Calculated properties

According to r2SCAN meta-GGA, Y6MoO12 [R-3, No. 148] has a V/N of 13 Å³/atom.